crystal	symmetry	system	functional	remark	result
tetragonal TiAgAuGa	P4/nmm	-	LDA	doubtful: it includes the strain energy of another functional's geometry	energy of formation -0.16 eV/atom
tetragonal ScAl$_3$As$_4$S$_{16}$	I$\bar{4}$	-	PBEsol	doubtful	hole mass (harmonic mean over directions) 1.502 m_e
Y3In3Se5S	Cm	-	r2SCAN	-	hole mass (harmonic mean over directions) 0.286 m_e; highest zone-centre vibration of the computed cell 237.6 cm⁻¹; energy of mixing from YInSe2 and YInS2 in the R3m structure -0.922 meV/atom
PtPdCuSn	I-4m2	Ag substituting for Pt, 1 in 8	r2SCAN	-	substitution energy 1.24 eV
CuPS3	C2/m	-	BEEF-vdW	-	volume 22.5 Å³/atom
RbAg2PS2Se2	C2	Pb substituting for Ag, 1 in 8	r2SCAN	-	lattice constant a 10.75 Å; lattice constant b 6.800 Å; lattice constant c 7.351 Å; mean distance from the doped site to its 5 nearest neighbours 3.030 Å; change in volume per atom 3.272 %
tetragonal Rb$_2$ScAlF$_4$Cl$_4$	I4/mmm	-	HSE06	-	theoretical band gap 6.05 eV
tetragonal WS$_3$ (tungsten(VI) sulfide)	P4/nmm	-	r2SCAN	-	density 3.855 g/cm³; mean distance to the nearest neighbour 2.214 Å; lattice constant a 6.335 Å; lattice constant c 6.011 Å; mean distance from S to its nearest neighbour 2.248 Å
tetragonal ZrTaV$_2$Ge$_2$	P4mm	neutral germanium-site vacancy ($\mathrm{v_{Ge}}$) (next to 4 Ta, 4 V and 1 Zr), cell size N$_{atoms}$ = 24	HSE06	-	density of states within about 0.4 eV of the Fermi level 0.423 states/eV per atom
orthorhombic NiAg$_{11}$Sn$_4$	Pmm2	bismuth-for-tin substitution (BiSn) (site 1 of 4), 1/8 substitution	SOGGA	doubtful: it includes the strain energy of another functional's geometry	substitution energy 0.58 eV
Ni3Ge	I4/mmm	(100) surface, 3.6 Å film	HISS	doubtful	work function 4.79 eV
ZrTi4Fe5	P4/mmm	-	EAM (force field)	-	shear modulus (Hill average) 54.16 GPa; Young's modulus (Hill average) 143.9 GPa; elastic constant C11 178.9 GPa; elastic constant C12 122.9 GPa; elastic constant C13 123.2 GPa; elastic constant C33 162.4 GPa
hexagonal RhIn$_2$	P$\bar{6}$2m	(10$\bar{1}$0) surface, 19.2 Å thin film	HSE06	-	work function 4.20 eV
hexagonal HfMn$_6$Sn$_6$	P6/mmm	(10$\bar{1}$1) surface, 12.2 Å thin film	PBEsol	-	net moment 1.06 μB/atom
monoclinic ordered Sn$_{0.25}$Si$_{0.25}$Ge$_{0.5}$	Pm	-	HISS	-	theoretical widest gap near the Fermi level 0.285 eV; theoretical gap between filled and empty levels 0.285 eV
monoclinic Fe$_2$Co$_3$Sb$_4$	Cm	-	PBEsol	-	mean distance from Fe to its 9 nearest neighbours 2.535 Å; mean distance from Co to its 9 nearest neighbours 2.551 Å